Computed values

r2SCAN gives ordered FeCoSi0.5Ge0.5 in No. 31 a ΔE_f of -0.14 eV atom⁻¹.
PBEsol gives Li2Mn3Te4 in No. 8 a ΔE_f of -0.19 eV atom⁻¹.
PET-OMat-S (machine-learned potential) gives Nb3MoCo3 in No. 183 a ΔE_f of -0.11 eV atom⁻¹.
MS-B86bl gives Ca3Zn2As4 in No. 12 (remark: doubtful: it includes the strain energy of another functional's geometry) a ΔE_f of -0.83 eV atom⁻¹.
MACE-MPA-0+D3(BJ) (machine-learned potential) predicts that YAgSTe in No. 4 has a ΔE_f of -1.17 eV atom⁻¹.
HSE06+D3(BJ) predicts that Hf2TiSnS6Se2 in No. 8 (remark: doubtful: it includes the strain energy of another functional's geometry) has a ΔE_f of -1.33 eV atom⁻¹.
HSE06 predicts that K2CuNbSe4 in No. 70 (remark: doubtful: it includes the strain energy of another functional's geometry) has a ΔE_f of -1.07 eV atom⁻¹.
PBEsol predicts that Hf4TaNb2C7 in No. 8 has a ΔE_f of -0.90 eV atom⁻¹.
SCAN+rVV10 gives Mo3PbO8 in No. 71 (remark: doubtful: it includes the strain energy of another functional's geometry) a ΔE_f of -1.87 eV atom⁻¹.
HSE06+D3(BJ) gives a free-standing 2D crystal of ordered In0.875Ga0.125Se0.625S0.375 in No. 6 (1L) (remark: doubtful: it includes the strain energy of another functional's geometry) a ΔE_f of -0.55 eV atom⁻¹.
r2SCAN predicts that a free-standing 2D crystal of RhTeBr in No. 156 (1L) (remark: doubtful: it includes the strain energy of another functional's geometry) has a ΔE_f of -0.61 eV atom⁻¹.
TM gives TaMoSi2C4 in No. 156 (remark: doubtful: it includes the strain energy of another functional's geometry) a ΔE_f of 0.09 eV atom⁻¹.
SevenNet-l3i5 (machine-learned potential) predicts that ordered LaP0.25Sb0.25As0.5 in No. 65 has a ΔE_f of -1.51 eV atom⁻¹.
r2SCAN-L gives Fr2BiF6 in No. 164 (remark: doubtful: it includes the strain energy of another functional's geometry) a ΔE_f of -2.53 eV atom⁻¹.
TM gives WRh3 in P63/mmc (remark: doubtful: it includes the strain energy of another functional's geometry) a ΔE_f of -0.27 eV atom⁻¹.
AM05 gives Mg3SiGe in No. 26 (remark: doubtful: it includes the strain energy of another functional's geometry) a ΔE_f of -0.11 eV atom⁻¹.